DFT results

compound, space group, theory, remark, formation energy from the elements [eV atom⁻¹]
Ti3TaSe8, P-3m1, PBE, doubtful: it includes the strain energy of another functional's geometry, -1.02
Ag3Zn3Ga2, P-6m2, rev-vdW-DF2, doubtful: it includes the strain energy of another functional's geometry, 0.00